the LiScHf5Zr14O39 (011) surface (P1, no. 1) was studied in r2SCAN meta-GGA (remark: may be polar), where its γ_surf equals 1.26 J/m^2.

Within r2SCAN meta-GGA, the Pt6Sb (10-10) surface (P63/m, no. 176) is found to have a γ_surf of 1.18 J/m^2.

the RbScO2 (110) surface (Pna21, no. 33) was studied in r2SCAN meta-GGA, where its γ_surf equals 0.69 J/m^2.

the TiWMn2Fe2Si2 (101) surface (I-42d, no. 122) (ISPIN = 1) was studied in r2SCAN meta-GGA, where its γ_surf equals 3.31 J/m^2.

the Ba2CaB2N4 (10-10) surface (R-3m, no. 166) was studied in r2SCAN meta-GGA (remark: may be polar), where its γ_surf equals 1.00 J/m^2.

the TiMoC2 (10-13) surface (P63/mmc, no. 194) was studied in r2SCAN meta-GGA, where its γ_surf equals 2.83 J/m^2.

Within r2SCAN meta-GGA, the Ga19Sn5SbO40 (20-1) surface (Cm, no. 8) is found to have a γ_surf of 0.75 J/m^2.

the scandia (0001) surface (R-3m, no. 166) was studied in r2SCAN meta-GGA, where its γ_surf equals 0.03 J/m^2.

Within r2SCAN meta-GGA, the lutetium scandate (10-10) surface (P63cm, no. 185) is found to have a γ_surf of 1.37 J/m^2.

Within r2SCAN+rVV10, the Ta3Ir4Al2Sb3 (101) surface (Fmm2, no. 42) (remark: may be polar) is found to have a γ_surf of 2.01 J/m^2.

Within r2SCAN+rVV10, the Ti3O3N (100) surface (Pm-3m, no. 221) is found to have a γ_surf of 1.52 J/m^2.

the Mg3B2N4 (114) surface (C222, no. 21) was studied in r2SCAN meta-GGA (remark: may be polar), where its γ_surf equals 0.86 J/m^2.

Within r2SCAN meta-GGA, the NiPtP6 (100) surface (C2/m, no. 12) is found to have a γ_surf of 0.80 J/m^2.

the Rb3BiS3 (100) surface (P213, no. 198) was studied in r2SCAN meta-GGA, where its γ_surf equals 0.23 J/m^2.

the Ir2Te3Se3 (100) surface (P21, no. 4) was studied in r2SCAN+rVV10, where its γ_surf equals 0.73 J/m^2.

the PZT 75/25 (100) surface (I4mm, no. 107) was studied in r2SCAN meta-GGA, where its γ_surf equals 0.90 J/m^2.

The (211) surface of RaTaO3 (Pm-3m) was studied in r2SCAN meta-GGA, where its γ_surf equals 1.37 J/m^2.

the ilmenite cadmium metastannate (0001) surface was studied in r2SCAN meta-GGA, where its γ_surf equals 0.70 J/m^2.

The (110) surface of Pd5Ge2 (C2/c) was studied in r2SCAN meta-GGA, where its γ_surf equals 1.29 J/m^2.

the BiSc2SbO6 (2-1-13) surface (R3, no. 146) was studied in r2SCAN meta-GGA, where its γ_surf equals 0.98 J/m^2.

Within r2SCAN meta-GGA, the (0001) surface of CsNb3Sn5 (P6/mmm) is found to have a γ_surf of 0.18 J/m^2.

the Ti4AgGa7Al4 (121) surface (Immm, no. 71) was studied in r2SCAN meta-GGA, where its γ_surf equals 1.32 J/m^2.

the TiSi15C16 (10-10) surface (P3m1, no. 156) was studied in r2SCAN meta-GGA, where its γ_surf equals 2.44 J/m^2.

Within r2SCAN+rVV10, the (100) surface of Cu2HfI6 (Pc) is found to have a γ_surf of 0.10 J/m^2.